Calculated properties

MnAu2Ag6 [C2/m]; PBEsol+DMFT; largest persistent d-electron local moment in the paramagnet 3.893 μB; largest instantaneous d-electron local moment 3.963 μB